Simulation summary

Task: estimate the PBEsol result for Sr<sub>2</sub>AuAs (space group R3m).
Answer: shear modulus (Hill average) 15.16 GPa, Young's modulus (Hill average) 39.36 GPa, elastic constant C11 54.81 GPa, elastic constant C12 24.92 GPa and elastic constant C13 21.02 GPa

Task: estimate the PBEsol result for Cd2Zn3S2Se3 (space group Imm2) (-2.25% uniaxial strain along [010]) (remark: without LO-TO splitting).
Answer: highest zone-center phonon frequency 303 cm-1

Task: estimate the r²SCAN+rVV10 result for Ir<sub>2</sub>CoAl<sub>3</sub> (space group P4/mmm).
Answer: net magnetic moment 0.07 μB/atom

Q: What does HSE06 give for BeAg2IBr3 (space group Cm) (remark: doubtful: it includes the strain energy of another functional's geometry)?
A: The energy of mixing from BeAg2I4 and BeAg2Br4 in the I-42m structure is -0.788 meV/atom.

Task: estimate the r²SCAN-L result for TiMoNiAu (space group P4mm).
Answer: volume 15.1 Å³/atom

Q: What does r²SCAN+rVV10 give for LiAuAs<sub>2</sub> (space group C2/m) (remark: doubtful: the gap is so narrow that the bands may be inverted)?
A: The mean electron effective mass is 0.24 m_e.

Task: estimate the SCAN result for ordered Ge<sub>0.25</sub>Si<sub>0.75</sub> (space group R-3) (uniaxial strain ∥ [0001]: +1%, transverse dimensions constant).
Answer: theoretical band gap 0.00 eV

Q: What does r2SCAN give for C15 TiCo2 (space group Fd-3m) (+5.4% shear strain between [001] and [110])?
A: The mean distance to the nearest neighbour is 2.418 Å, the shortest distance from Co to its first shell of neighbours is 2.282 Å and the longest distance from Co to its first shell of neighbours is 2.370 Å.

Task: estimate the MACE-MPA-0 (machine-learned potential) result for SrPtWO<sub>6</sub> (space group P312).
Answer: volume 14.8 Å³/atom

Q: What does SCAN0 give for Cd<sub>5</sub>PbSe<sub>4</sub>Te<sub>2</sub> (space group P3m1)?
A: The theoretical band gap is 2.00 eV.

Task: estimate the PBEsol result for AgGaCl<sub>4</sub> (space group I-4).
Answer: shear modulus (Hill average) 3.00 GPa, Young's modulus (Hill average) 7.70 GPa, elastic constant C11 8.12 GPa, elastic constant C12 2.96 GPa and elastic constant C13 6.18 GPa

Q: What does r2SCAN give for RbSiH2 (space group C2) (-1% biaxial strain in the (100) plane)?
A: The lowest optical phonon at the zone centre (negative if imaginary) is 57.64 cm⁻¹, the mean electronic relative permittivity is 3.204 and the long-wavelength refractive index (mean over directions) is 1.790.

Task: estimate the LDA result for PbB2SeS3 (space group C2).
Answer: formation energy -0.49 eV/atom

Task: estimate the HSE06 result for ordered Sn<sub>0.25</sub>Ge<sub>0.5</sub>Si<sub>0.25</sub>O<sub>2</sub> (space group P-4).
Answer: theoretical band gap 5.28 eV

Task: estimate the LDA result for NbRuNiAl (space group P4mm).
Answer: density of states within about 0.2 eV of the Fermi level 0.882 states/eV per atom and mean Fermi velocity 3.242 10⁵ m/s

Q: What does PBEsol give for ordered Al<sub>0.5</sub>Ga<sub>1.5</sub>NSb (space group P3m1) (remark: without LO-TO splitting)?
A: The highest zone-center phonon frequency is 638 cm-1.